Computed values

At the LDA level, NaGaTe2 [#122] (remark: doubtful: it includes the strain energy of another functional's geometry) shows a formation energy of -0.51 eV/atom.

At the WC level, a neutral chlorine monovacancy (5-fold site) in Cs2InCl5 [#107] (32-atom simulation cell) shows a calculated widest gap near the Fermi level of 2.103 eV and a calculated gap between filled and empty levels of 0.632 eV.

According to LDA, a neutral Ti vacancy in TiNbAlN [P-6m2] (32-atom cell, from the pure elements) (remark: doubtful: it includes the strain energy of another functional's geometry) has a formation energy of 3.46 eV.

According to PBEsol, a neutral Ga-on-Ir antisite in Mn2IrCo3Ga2 [P-4m2] (32-atom cell, from the pure elements) has a formation energy of 0.93 eV.

According to SevenNet-0 (machine-learned potential), Rb2PuCl6(10-10) [#164] (12.5 Å thick layer) has a surface energy of 0.07 J/m2.

At the r²SCAN level, a neutral O interstitial in Ga3N2P [R3] (24-atom cell, from the pure elements) shows a formation energy of -0.59 eV.

According to PBEsol, ordered Li2Te0.75S0.25 [#221] has a mean electron effective mass of 0.34 m_e.

At the r²SCAN level, ZrMo4 [#87] shows a lattice constant a of 7.222 Å, a lattice constant c of 3.197 Å, a density of 9.462 g/cm³, a mean distance to the nearest neighbour of 2.750 Å and a shortest distance between two atoms of 2.727 Å.